- Sn2In3Ag3Cu4 (space group R3m): PET-OMat-S (machine-learned potential) elastic stiffness c44 6.86 GPa, ν_VRH 0.403, polycrystalline longitudinal elastic wave velocity vl 3.253 km/s, shear sound speed (polycrystalline) 1.312 km/s, Debye temperature from elastic constants 161.7 K
- Pt6TaMg (space group P4/mmm): SevenNet-0 (machine-learned potential) elastic stiffness c44 55.43 GPa, ν_VRH 0.381, polycrystalline longitudinal elastic wave velocity vl 3.766 km/s, shear sound speed (polycrystalline) 1.649 km/s, Debye temperature from elastic constants 220.9 K
- GaCoOsZr (space group F-43m): optPBE-vdW elastic stiffness c44 83.33 GPa, ν_VRH 0.321, polycrystalline longitudinal elastic wave velocity vl 5.082 km/s, shear sound speed (polycrystalline) 2.612 km/s, Debye temperature from elastic constants 351.6 K
- Al4Cu5Ru (space group P3m1): SevenNet-l3i5 (machine-learned potential) elastic stiffness c44 36.64 GPa, ν_VRH 0.362, polycrystalline longitudinal elastic wave velocity vl 5.338 km/s, shear sound speed (polycrystalline) 2.482 km/s, Debye temperature from elastic constants 348.7 K